{"compound": "TiS3", "space_group": "P21/m", "system": "Pd substituting for Ti, 1 in 8", "method": "hybrid DFT (HSE06)", "calculated widest band gap in the vicinity of the Fermi level [eV]": 0.857, "calculated gap between the highest occupied and lowest unoccupied levels [eV]": 0.857, "measured": "undoped TiS3 (P21/m): band gap 1.3 eV"}
{"compound": "NbSeBr3", "space_group": "P2/c", "system": "V_Br[0] (site 3 of 3), 40-atom cell", "method": "HSEsol", "remark": "doubtful", "calculated widest band gap in the vicinity of the Fermi level [eV]": 1.254}